Simulation summary

rMS-RPBEl predicts that hexagonal Mn3FeCoGe3 in P6_322, No. 182 has a net magnetic moment μ of 1.50 Bohr magnetons per atom.
HISS predicts that rhombohedral Ba4SSe3 in R-3m, No. 166 has a calculated min. direct gap of 3.385 eV and a mh* (harmonic average over directions) of 0.544 m_e.
HSE predicts that the orthorhombic AgCu5 (010) surface in Amm2, No. 38 (film thickness 7.9 Å) has a density of states N(E) averaged over approximately EF ± 0.2 eV of 0.251 states/eV per atom.
HSE predicts that the neutral V_Fe defect in rhombohedral Fe3PtNi4 in R-3m, No. 166 (pure-element reservoirs, 32-atom supercell) (remark: doubtful: it includes the strain energy of another functional's geometry) has a formation energy E_f of 0.88 eV.
DD-RSH-CAM predicts that monoclinic Hf2TeSH2Br2 in Pm, No. 6 has a calculated bandgap energy of 2.40 eV.
HSE12 predicts that tetragonal Co4NiIn5 in P4/mmm, No. 123 has a density of states N(E) averaged over approximately EF ± 0.2 eV of 0.318 states/eV per atom, a spin polarisation in the vicinity of the Fermi level of -50.28 % and a largest atomic spin magnetic moment of 1.747 μB.
GGA-PBEsol gives the P_O defect in corundum-type In2O3 (1 in every 18 substituted) (remark: doubtful) a calculated max. energy gap near EF of 0.289 eV. Experiment gives undoped In2O3 (corundum (α), R-3c) an optical gap of 3.7 eV.
GGA-PBEsol predicts that the tetragonal Co3Zn (110) surface in P4/mmm, No. 123 (film thickness 7.1 Å) has a work function Φ of 4.75 eV.
r²SCAN predicts that orthorhombic W2Si3Ge in Amm2, No. 38 has an E_form of 0.12 eV/atom.
r²SCAN gives the tetragonal HfZrAg (100) surface in I4mm, No. 107 (film thickness 6.4 Å) a mean nearest-neighbor separation of 2.963 angstrom, a film thickness t from the outermost nuclear positions of 4.723 angstrom and a smallest interatomic separation of 2.923 angstrom.
optPBE-vdW gives orthorhombic Sn2SeSC2N2F2 in Pmn2_1, No. 31 a cell volume per atom of 21.0 Å³ per atom.
r²SCAN predicts that Si substituting for O (next to 1 Sn) in Ruddlesden-Popper Ba2SnO4 in I4/mmm (1 in 20) has a total spin magnetic moment of the cell of 2 μB and a largest atomic spin magnetic moment of 0.752 μB.